Simulation summary

We ran HSE on Mo2NbKSe6 (P-62m) and found that its theoretical min. direct gap is 1.36 eV and its theoretical fundamental gap including spin–orbit effects is 1.25 eV.